Calculated properties

Compound; Space group; System; Theory; Remark; ¹⁷O Fermi contact term [MHz]; ¹⁷O dipolar hyperfine coupling T (A∥ = a_iso + 2T) [MHz]; ¹⁷O CQ [MHz]; net unpaired spin inside the atomic Voronoi polyhedron [electrons]
bixbyite In2O3; Ia-3; Br on O's site, charge +2, spin 1/2, about C1 symmetry, nucleus: O with 4 In at 2.12 to 2.25 Å, 2.69 Å from the atom with the most spin; DD-PBE0 on HSE06 geometries; -; -7.04; -10.5; -2.15; 0.058
beta-Ga2O3; C2/m, no. 12; complex of lithium substituting for gallium and aluminum substituting for gallium, charge +1, spin 3/2, on the Ga site with 4 O at a mean 1.84 Å and the Ga site with 6 O at a mean 2.00 Å, about C1 symmetry, nucleus: O with 1 Al at 1.94 Å, 1 Li at 1.94 Å and 1 Ga at 2.05 Å, with the most spin; PBEsol on HSE06 geometries; the ground state is unsure; -8.87; -33.4; -10.2; 0.722
monoclinic HfO2; P21/c, no. 14; complex of yttrium substituting for hafnium and indium substituting for hafnium, charge -1, spin 1/2, about C1 symmetry, nucleus: O with 4 Hf at 2.14 to 2.26 Å, 2.69 Å from the atom with the most spin; DD-PBE0 on HSE06 geometries; this charge is never the stable one; -4.23; -4.91; 0.69; 0.025
MgO; Fm-3m; Ga on Mg's site next to Sc on Mg's site, charge +1, spin 1/2, about C2v symmetry, nucleus: O with 1 Ga at 2.02 Å and 5 Mg at 2.11 to 2.15 Å, 2.02 Å from the atom with the most spin, mean of 2 alike; PBEsol on HSE06 geometries; this charge is never the stable one; -88.4; -7.95; -2.09; 0.057